Computed values

product complex of the gas-phase oxygen transfer Ir(MeCp) + N2O → IrO(MeCp) + N2, multiplicity = 3 by ωB97X-D3(BJ) => entropy at 298 K and 1 bar relative to the separated reactants -152.7 J/(mol K), Ir-N distance (shorter additional bond between the two reactants) 1.98 Å, Ir-N Mayer bond order (shorter additional bond between the two reactants) 0.67, Ir-N distance (longer additional bond between the two reactants) 3.08 Å, Ir-N Mayer bond order (longer additional bond between the two reactants) 0.13, total Hirshfeld charge on the first reactant's atoms 0.24 e
reaction C₂H₅* + O* → C₂H₄* + OH* on the Mo(111) surface by r2SCAN+rVV10//rev-vdW-DF2 (remark: not checked against measurements) => reaction energy (each species adsorbed separately) 0.23 eV
α-quartz silica, Ir-on-Si substitution (IrSi), ground-state configuration in each charge state by DD-r2SCAN (remark: the supercell may bias an open shell's anisotropy; not checked against measurements) => slope of the formation energy with tensile biaxial strain in the (001) plane (charge 0) -99 meV/%, slope of the formation energy with tensile strain under uniaxial stress along [100] (charge 0, minimum over orientations) -64 meV/%, slope of the formation energy with tensile strain under uniaxial stress along [100] (charge 0, maximum over orientations) -1 meV/%
Ga-doped ZnO (P63mc, 2.08% of Zn sites substituted, 8.8×10²⁰ cm⁻³), neutral dopants in a periodic supercell, undoped r2SCAN lattice parameters, without SOC by HSE06 on r2SCAN geometries (remark: not checked against measurements) => band velocity relative to the undoped band's (corrected for the array's band folding, at the Fermi surface) 1.02, spectral weight kept by the unfolded band (at the Fermi surface) 99 %, share of the band on Ga (at the Fermi surface) 1.7 %, share of the band on the replaced atom before doping (at the Fermi surface) 1.0 %
the gas-phase silylation IrCp(CO)2 + SiH4 → Ir(SiH3)(CO)2 + CpH by r2SCAN-D4//ωB97X-D3(BJ) (remark: not checked against measurements; a lower saddle may exist) => transition-state enthalpy at 298 K (relative to the separated reactants, singlet path, step 2 of 2) 101.6 kJ/mol
CH₃CH₂CHC* → CH₂CH₂CHC* + H* on Ru(0001) by RPBE//rev-vdW-DF2 => activation barrier from the adsorbed reactant 0.89 eV
N vacancy near the interface of Si₃N₄ on the polar faces of Al₀.₂₅Ga₀.₇₅N, 3.4 Å into the amorphous Si3N4 from interface 1, the metal face, (0001), of Al0.25Ga0.75N against Si3N4, at a site bonded to 3 Si by r2SCAN (remark: one site in one model; shallow levels aren't counted; includes a wider rearrangement of the stack) => stable charge with the Fermi level at the VBM of Al0.25Ga0.75N 1 e, stable charge with the Fermi level at the CBM of Al0.25Ga0.75N -1 e
gaseous TeH(NEtMe), name: (ethylmethylamido)hydridotellurium by binary-encounter-Bethe (BEB) theory on Hartree-Fock orbitals with an ωB97M-V threshold (remark: not checked against measurements) => total electron-impact ionization cross section at 70 eV 15.6 Å², total electron-impact ionization cross section at 100 eV 14.9 Å², total electron-impact ionization cross section at 200 eV 11.5 Å², total electron-impact ionization cross section at 500 eV 6.60 Å², total electron-impact ionization cross section at 1000 eV 3.97 Å²
low-density non-crystalline InGaZnO₄ (mass density 4.75 g/cm³), Zn atom (bonded to 3 O; 2.95 Å from the defect) at an O vacancy holding one H (charge -1; as H on metal; the missing O was bonded to 3 In; nearest metals In at 2.0 Å, In at 2.6 Å, In at 2.9 Å, Zn at 3.1 Å and In at 3.6 Å) by r2SCAN (remark: not checked against measurements; a learned potential made the glass; metals trap two of the electrons, and in HSE06 such forms are almost never as stable as charge +1; without the cell's charged background, about 0.2 eV higher per unit of positive charge; with the core hole its sign may differ) => initial-state Zn 1s binding-energy shift (relative to its element's mean in the defect-free film) 0.98 eV, initial-state Zn 1s binding-energy shift (relative to the same atom without the defect) 0.41 eV
O₃-adsorbed hydroxylated m-HfO₂ (001) surface, 7.6 bridging OH groups/nm², intact molecule, surface coverage 0.95 nm^-2 by ωB97M-V//r2SCAN+rVV10 (remark: not checked against measurements) => adsorption energy (negative if bound) -0.40 eV
scission of a ring bond in cyclo[C(C)CCHCHCH]*, yielding CCHCHCHCC*, on Rh(111) by harmonic transition-state theory on optB88-vdW//rev-vdW-DF2 (remark: the same calculation in rev-vdW-DF2 missed its lab check on barriers) => log10 of the forward rate constant in s⁻¹ (200 °C) 6.4, log10 of the forward rate constant in s⁻¹ (300 °C) 7.7, log10 of the forward rate constant in s⁻¹ (400 °C) 8.6, log10 of the backward rate constant in s⁻¹ (300 °C) 3.1
the gas-phase reaction MoOCl4 + Si(OH)(CH3)(OSiH3)2 → Mo(OSi(CH3)(OSiH3)2)(OH)Cl4, second reactant: a molecular model of a silanol beside a methyl; surface modeled: a low-k organosilicate by ωB97M-V//ωB97X-D3(BJ) (remark: not checked against measurements) => reaction enthalpy at 298 K 30.3 kJ/mol, Gibbs energy of reaction at 100 °C and 1 bar 105.8 kJ/mol, Gibbs energy of reaction at 200 °C and 1 bar 126.3 kJ/mol, Gibbs energy of reaction at 300 °C and 1 bar 146.6 kJ/mol, Gibbs energy of reaction at 400 °C and 1 bar 166.8 kJ/mol
adsorbed NH on hydroxylated anatase-TiO₂(001), 4.7 terminal OH/nm², coverage 0.78 per nm², reacted: NH2 (with H from the surface, on O) by ωB97M-V//r2SCAN+rVV10 (remark: not checked against measurements; the real surface's reconstruction is left out; other products may be lower) => reactive adsorption energy from the gas (negative if exothermic) -2.11 eV
gas-phase dissociation BMe2(OAc) → BMe(OAc) + CH3 by B2GP-PLYP-D3(BJ)//ωB97X-D3(BJ) (remark: not checked against measurements) => bond dissociation energy at 0 K 3.42 eV
cubic W (tungsten) [Im-3m], unsupported (100) film with a thickness of 0.63 nm, made, 4-atomic-layer-thick film by r2SCAN (remark: magnetic here, unlike the bulk, perhaps spuriously; functionals differ widely on its moments) => largest atomic magnetic moment 0.34 μB, lowest atomic magnetic moment (negative if opposed to the largest) -0.04 μB, net sum of the atomic magnetic moments (per 4-atom cell) 0.60 μB
4H-SiC(0001) surface with each topmost Si atom capped by one OH, etch step (*C)3Si(OH) + HF(g) + H2O(g) → (*C)3SiF + H2O(g) + H2O(g) (HF replacing OH, with H2O as the proton's relay), simulation box with 0.98 nm² in-plane area by transition-state theory on HSE06-D3(BJ)//r2SCAN+rVV10 (remark: r2SCAN+rVV10 missed its lab check on barriers; on the hexagonally stacked one of this polytype's two terraces) => log10 of the rate constant of crossing the barrier in s⁻¹ (from the adsorbed state, 25 °C) -16.9, log10 of the rate constant of crossing the barrier in s⁻¹ (from the adsorbed state, 250 °C) -5.1, log10 of the rate constant of crossing the barrier in s⁻¹ (from the adsorbed state, 600 °C) 1.1
clean Si(001)-(2×1), reaction H2O(g) → OH* + H* (dissociative adsorption; OH goes to the Si atom and H to the Ge atom) at neighbouring atoms of two dimers in one row (bare Si and bare Ge), slab model with a 2.36 nm² lateral cell by HSE06-D3(BJ)//r2SCAN+rVV10 (remark: not checked against measurements; the adsorbed state is at another site) => adsorption energy before reaction (negative if bound) -0.88 eV
an isolated pair of neutral Ti and Pd atoms, lowest electronic state found, spin-unrestricted by scalar-relativistic r2SCAN => expectation value of S² (0.6 Å apart) 2.50, expectation value of S² (0.7 Å apart) 2.02, expectation value of S² (0.8 Å apart) 2.03, expectation value of S² (0.9 Å apart) 2.04, expectation value of S² (1 Å apart) 2.04, expectation value of S² (1.1 Å apart) 2.03
clean Si(001)-2×1 with rebonded SB steps, reaction AsH2C(CH3)3(g) → AsHC(CH3)3* + H* (dissociative adsorption) at two neighbouring rebonded atoms at a step's foot (bare Si and bare Si), 4.73 nm² cell by r2SCAN+rVV10 (remark: this method missed its lab check on barriers; other bonds change too; the steps were kept buckled, though a level form with spins is lower in some methods) => activation barrier (from the adsorbed state) 0.23 eV
gas-phase reaction ZnH(NMe2) → ZnH2 + MeN=CH2 by ωB97M-V//PBE0-D3(BJ) (remark: not checked against measurements) => reaction enthalpy at 298 K 102.5 kJ/mol, Gibbs energy of reaction at 298 K and 1 bar 61 kJ/mol, Gibbs energy of reaction at 500 K and 1 bar 33 kJ/mol, Gibbs energy of reaction at 700 K and 1 bar 5 kJ/mol
cubic NiAl (nickel monoaluminide) [Pm-3m], freestanding 0.47-nm-diameter nanowire oriented along the [110] direction, longitudinal transport at 300 K, one 6-atom Al₃Ni₃ unit per period by PBEsol on rescaled r2SCAN geometries (remark: not checked against measurements; functionals differ widely on its moments; its moments gain little, and may vanish with more k-points) => ballistic conductance (Fermi level shifted by -0.2 eV) 2.87 G₀, ballistic conductance (Fermi level shifted by -0.1 eV) 2.44 G₀, ballistic conductance (Fermi level shifted by +0.1 eV) 4.32 G₀, ballistic conductance (Fermi level shifted by +0.2 eV) 3.66 G₀
β-Si₃N₄(0001) (NH₂: 6.0 nm⁻², NH: 6.0 nm⁻²), band of the Si-N stretch of NH2 bonded to Si (mixed with the motion of the slab's own bonds; 2 modes per cell) at the reacting site before the step N-H* + SiMe2(NMe2)2 → N-SiMe2(NMe2)* + HNMe2, computational cell 1.5 nm² in area by r2SCAN+rVV10 => mean length of the stretching bonds 1.728 Å, Cartesian force constant between the bond's two atoms (along the bond) 20.2 eV/Å², share of the named motion in the band 69 %
α-alumina, complex formed by a C-on-O substitution and a Ga-on-Al substitution (CO–GaAl), charge state -2, C1 symmetry by RPBE at r2SCAN's lattice (remark: the structure may be metastable in r2SCAN) => bond length C-Ga (at the defect) 1.854 Å
HBr on the 2×1 reconstructed Ge(100) surface terminated by one H per dimer atom, intact molecule, surface coverage 0.78 nm^-2 by r2SCAN+rVV10 => net Bader charge on the adsorbate -0.03 e, vacuum level shift on adsorption 0.10 eV
Ge-Ge bond cleavage in Ge(GeH₃)(OH)₂-GeH₃ (a cluster model of germanium) by NH₂O⁻ in aqueous solution, 3 added explicit waters, c(etchant) = 1 mol/L, along the associative path by ωB97M-V/C-PCM//B3LYP-D4 (remark: this method missed its lab check) => Gibbs energy of the reactant complex relative to the separated reactants (25 °C) -16.2 kJ/mol, Gibbs energy of the first intermediate relative to the separated reactants (adduct, 25 °C) -4.7 kJ/mol, Gibbs energy of the second transition state relative to the separated reactants (Ge-Ge breaks, 25 °C) 37.3 kJ/mol, Gibbs energy of the second intermediate relative to the separated reactants (with the bond broken and a new group on the center, 25 °C) 30.8 kJ/mol, Gibbs energy of the third transition state relative to the separated reactants (H transfer, 25 °C) 51.2 kJ/mol, Gibbs energy of the product complex relative to the separated reactants (25 °C) -10.7 kJ/mol
ZnO:S (P63mc, [S] = 2.6×10²¹ cm⁻³, 6.25% of O sites), neutral dopants in a periodic supercell, undoped r2SCAN lattice parameters, without SOC by r2SCAN (remark: not checked against measurements) => band velocity relative to the undoped band's (corrected for the array's band folding, conduction band, at the level that one electron per dopant would reach) 1.01, spectral weight kept by the unfolded band (conduction band, at the level that one electron per dopant would reach) 92 %, share of the band on S (conduction band, at the level that one electron per dopant would reach) 2.8 %, share of the band on the replaced atom before doping (conduction band, at the level that one electron per dopant would reach) 3.7 %
gas-phase dissociation Fe(CO)3(SMe2) → Fe(CO)2(SMe2) + CO by B2GP-PLYP-D3(BJ)//ωB97X-D3(BJ) (remark: not checked against measurements; a ground state's spin is unsure; spin-contaminated; an electronic state is unsure) => bond dissociation energy at 0 K 2.04 eV
the gas-phase dissociation BMe(OMe)⁻ → BMe + OCH3⁻ by ωB97M-V//ωB97X-D3(BJ) (remark: not checked against measurements) => dissociation energy at 0 K 3.28 eV
tetragonal intermetallic Hg₂Cd [I4/mmm], r2SCAN-optimized geometry by r2SCAN + Boltzmann transport with a constant relaxation time (remark: this method missed its lab check on Hall coefficients for a constant mean free path; the lattice has imaginary phonons at 295 K in one or more functionals; the mean Hall coefficient's sign depends on the scattering that is assumed) => ordinary weak-field Hall coefficient at 295 K (negative if electron-like) (field along a) -0.455 ×10⁻¹⁰ m³/C, ordinary weak-field Hall coefficient at 295 K (negative if electron-like) (field along c) 0.097 ×10⁻¹⁰ m³/C, ordinary weak-field Hall coefficient at 295 K (negative if electron-like) (averaged over directions) -0.271 ×10⁻¹⁰ m³/C
surface reaction AlH(CH₃)₂Cl* + Cu* → AlH(CH₃)Cl* + Cu(CH₃)* on the Al-terminated (001) surface of θ-CuAl₂ by harmonic transition-state theory on r2SCAN+rVV10//rev-vdW-DF2 (remark: the same calculation in rev-vdW-DF2 missed its lab check on barriers; further bonds break past the saddle) => log10 of the backward rate constant in s⁻¹ (300 °C, per site at unit coverages) 4.2
CuAu-ordered GaAlAs2 [P-4m2], C on Al's site, an ordered alloy by r2SCAN => Bader charge of the C atom (defect charge +1) -0.82 e, Bader charge of the C atom (defect charge 0) -0.70 e, Bader charge of the C atom (defect charge -1) -0.92 e
amorphous SiO2 with one OH group to six Si (modelled as Si36O75H6), one CH4 molecule, at one cell's bottleneck, in a ring of 10 Si and 10 O atoms, centred 0.72 Å from the nearest atom of the undisturbed glass, closest contact H to H 1.77 Å, at the transition state by r2SCAN+rVV10 (remark: the glass is a bond-switching model) => harmonic wavenumber of the guest with the glass held still (7th highest mode) 1370 cm-1, harmonic wavenumber of the guest with the glass held still (8th highest mode) 1350 cm-1, harmonic wavenumber of the guest with the glass held still (9th highest mode) 1330 cm-1, harmonic wavenumber of the guest with the glass held still (10th highest mode) 490 cm-1, harmonic wavenumber of the guest with the glass held still (11th highest mode) 420 cm-1, harmonic wavenumber of the guest with the glass held still (12th highest mode) 330 cm-1